* Ni(CO)4* → Ni(CO)3* + CO* on Al-terminated Ni2Al3(10-11): optB88-vdW//rev-vdW-DF2 (remark: this method puts whole depositions too far uphill; a bond is so stretched that an adsorbate may be little more than its pieces) ΔE_rxn (species adsorbed separately) -0.61 eV
* the reaction Hf(NH3)I* → Hf(NH2)I* + H* on Hf/N-terminated HfN(100): rev-vdW-DF2 (remark: this method puts whole depositions too far uphill) ΔE_rxn (species adsorbed separately) -1.76 eV
* a-Hf2Si2O5N2, reaction Hf-N + HCl → Hf-Cl + H-N of one molecule with one Hf-N bond, at one 2.17 Å bond picked as typical, with the attacked Hf bonded to 3 N and 5 O, and the leaving N to 1 Si and 3 Hf at angles of 90°, 109° and 125° to the bond: r²SCAN+rVV10 (remark: this method missed its lab check on reaction energies; a learned potential made the glass; other bonds change too; the search is unsure in glasses with a metal; the molecule falls apart with no barrier; the attacked bond doesn't fully break) energy change on reaction, starting from the free gas and the gas-free glass (negative when favoured) 1.48 eV
* clean GaAs (110) facet, reaction PH3(g) → PH2* + H* (dissociative adsorption; PH2 goes to the In atom and H to the As atom) at two bonded surface atoms (bare In and bare As), slab model with a 1.35 nm² lateral cell: HSE06-D3(BJ)//r²SCAN+rVV10 (remark: not checked against measurements) energy of reaction, from isolated reactants to product -0.60 eV
* the reaction O2* → 2 O* on Ir(111) precovered with 1.2 (Cp) per nm², 1.61 nm² cell: optB88-vdW//rev-vdW-DF2 (remark: not checked against measurements) ΔE_rxn (species adsorbed separately) -2.26 eV
* the reaction ZrCp2Cl2* + H* → ZrCp2Cl* + HCl* on Al-terminated D023-ZrAl3(110): RPBE//rev-vdW-DF2 (remark: this method puts whole depositions too far uphill) ΔE_rxn (species adsorbed separately) 1.37 eV
* SiH3SiH2SiH2* → SiH2SiH2* + SiH3* on the Ni/Si-terminated NiSi(010) surface (b < a < c): optB88-vdW//rev-vdW-DF2 (remark: not checked against measurements; an adsorbate has partly split; a pose with a barely broken bond is lower) ΔE_rxn (species adsorbed separately) -0.32 eV
* Si(100)-(2×1) slab fully Cl-capped at the dimers, one Cl per dimer atom, etch step (*Ge)SiCl3 + *Si-Cl → *Ge-*Si + SiCl4(g), where the two that stay were already bonded before the step (SiCl4 leaving, with a neighbour's Cl; once the site has reacted with 2 Cl2; Ge in place of two of the site's Si neighbours), periodic surface cell, 1.18 nm² in area: RPBE//r²SCAN+rVV10 (remark: r2SCAN+rVV10 missed its lab check on desorption; includes the strain of a crowded layer) energy of reaction with the products at infinite separation -2.92 eV
* the reaction cyclo[CH2CH2CH2CHCHCH]* → chd* + H* on Rh(100), chd: 1,3-cyclohexadiene: rev-vdW-DF2 (remark: not checked against measurements) ΔE_rxn (species adsorbed separately) -0.39 eV
* *CH2C(O)CHCHCHCH + *O → *CH2C(O)CHCHCHC + *OH on Pt(111): RPBE//rev-vdW-DF2 (remark: not checked against measurements) ΔE_rxn (species adsorbed separately) 0.31 eV
* hydroxylated rutile SnO2(110), with 4.7 terminal OH and 4.7 bridging OH per nm², reaction O-Sn(NMe2)3* + O → O-Sn(NMe2)2(NMeCH2)* + OH (hydrogen abstraction by a radical; following O-H* + Sn(NMe2)4 → O-Sn(NMe2)3* + HNMe2; the grafted Sn is bonded to one O and one OH of the surface), 1.29 nm² cell: r²SCAN+rVV10 (remark: not checked against measurements; sensitive to the slab's thickness; the starting surface has a lower form) energy change on going from the separated reactants to the separated products -2.30 eV
* regular-density glassy SiO2 (structure created by bond switching), reaction Si-O + HBr → Si-Br + H-O of one molecule with one Si-O bond, for one 1.64 Å Si–O bond chosen for its low-energy transition state, attacked Si coordinated by 4 O, leaving O by 2 Si, Si–O–Si angle 113°: r²SCAN on r²SCAN+rVV10 geometries (remark: the same calculation in r2SCAN+rVV10 missed its lab check on reaction energies; the glass is a bond-switching model) energy change on reaction, starting from the free gas and the gas-free glass (negative when favoured) 0.80 eV
* organosilicate glass (SiCOH) with CH2 as a quarter of its bridges (modelled as Si32C16O48H32), reaction Si-C + HBr → Si-Br + H-C of one molecule with one Si-C bond, at one 1.85 Å bond picked as typical, with the attacked Si bonded to 2 O and 2 C, and the leaving C to 2 H and 2 Si at angles of 109°, 109° and 110° to the bond: PBE0-D3(BJ) on r²SCAN+rVV10 geometries (remark: the same calculation in r2SCAN+rVV10 missed its lab check on reaction energies; the glass is a bond-switching model) energy change on reaction, starting from the free gas and the gas-free glass (negative when favoured) 0.37 eV
* reaction RuCp2* → Ru(Cp)* + (Cp)* on Al/Ru-terminated RuAl(110): optB88-vdW//rev-vdW-DF2 (remark: this method puts whole depositions too far uphill) ΔE_rxn (species adsorbed separately) -1.86 eV
* the reaction Ni(tmeda)Cl2* + AlH3* → Ni(tmeda)Cl* + AlH3Cl* on Al-terminated NiAl(100), tmeda: tetramethylethylenediamine: RPBE//rev-vdW-DF2 (remark: this method puts whole depositions too far uphill) ΔE_rxn (species adsorbed separately) -0.46 eV
* amorphous InGaZnO4, reaction Zn-O + HCl → Zn-Cl + H-O of one molecule with one Zn-O bond, at one 2.05 Å bond picked for a low transition state, with the attacked Zn bonded to 4 O, and the leaving O to 2 Ga and 2 Zn at angles of 99°, 113° and 126° to the bond: r²SCAN+rVV10 (remark: this method missed its lab check on reaction energies; a learned potential made the glass; other bonds change too; the search is unsure in glasses with a metal; the molecule falls apart with no barrier) energy change on reaction, starting from the free gas and the gas-free glass (negative when favoured) -0.41 eV
* Si0.5Ge0.5(100)-(2×1) surface, each dimer atom capped by one Cl, etch step (*Ge)(*Si)GeCl2 + Cl(g) → (*Ge)GeCl3 + *Si• (Cl• breaking the Ge-Si back bond, from the Ge side; once the site has reacted with 1 Cl2), at a site where one Ge atom starts bonded to Cl at 2.18, Cl at 2.27, Si at 2.44, Ge at 2.53 Å, 1.22 nm² cell: RPBE//r²SCAN+rVV10 (remark: not checked against measurements; includes the strain of a crowded layer; one random arrangement of the alloy; the path was followed in a higher electronic state; without the halogen atom's spin-orbit coupling) reaction energy referenced to the separated reactants -1.52 eV
* reaction CH2C* → CH2* + C* on Al/Cu-terminated η2-CuAl(001) (axes b < c < a): rev-vdW-DF2 (remark: not checked against measurements) ΔE_rxn (species adsorbed separately) 0.24 eV
* amorphous Si40O40N18C10H14 cell representing SiOCN with 11 at.% H, reaction Si-N + H2S → Si-SH + H-N of one molecule with one Si-N bond, at one 1.74 Å bond picked for a low transition state, with the attacked Si bonded to 1 O, 1 N and 2 C, and the leaving N to 1 H and 2 Si at angles of 113° and 121° to the bond: rev-vdW-DF2 on r²SCAN+rVV10 geometries (remark: the same calculation in r2SCAN+rVV10 missed its lab check on reaction energies; the glass is a bond-switching model; the attacked bond doesn't fully break) energy change on reaction, starting from the free gas and the gas-free glass (negative when favoured) 0.19 eV
* a-HfAl2O5, reaction Hf-O + NH3 → Hf-NH2 + H-O of one molecule with one Hf-O bond, one representative bond of length 2.07 Å between the attacked Hf (bound to 7 O) and the departing O (bound to 1 Al and 2 Hf, at 109° and 114° to the bond): r²SCAN on r²SCAN+rVV10 geometries (remark: the same calculation in r2SCAN+rVV10 missed its lab check on reaction energies; a learned potential made the glass; other bonds change too; the search is unsure in glasses with a metal; the molecule splits at another bond first; the attacked bond doesn't fully break) energy change on reaction, starting from the free gas and the gas-free glass (negative when favoured) 2.15 eV
* reaction AlCpCl* → AlCl* + (Cp)* on Al/Cu-terminated θ-CuAl2(101): rev-vdW-DF2 (remark: this method puts whole depositions too far uphill) ΔE_rxn (species adsorbed separately) 0.10 eV
* reaction iPr-amd* → CH3CH(CH3)NC(CH2)NCH(CH3)CH3* + H* on Co/Si-terminated CoSi2(110), iPr-amd: N,N'-diisopropylacetamidinate: r²SCAN+rVV10//rev-vdW-DF2 (remark: not checked against measurements) ΔE_rxn (species adsorbed separately) 0.19 eV
* CCHCHCHC* → CHCHC* + CHC* on the Sc/Si-terminated ScSi(010) surface (lattice parameters c < a < b): rev-vdW-DF2 (remark: not checked against measurements) ΔE_rxn (species adsorbed separately) 0.64 eV
* the reaction Me-amd* → CH3NC(CH3)NCH2* + H* on Ru(10-15) precovered with 23.6 B per nm², 1.35 nm² cell, Me-amd: N,N'-dimethylacetamidinate: r²SCAN+rVV10//rev-vdW-DF2 (remark: not checked against measurements; the surface itself rearranges; the layer rearranges into a higher form than its reference, and a lower one may exist; the search may have missed a lower arrangement of the layer) ΔE_rxn (species adsorbed separately) -0.80 eV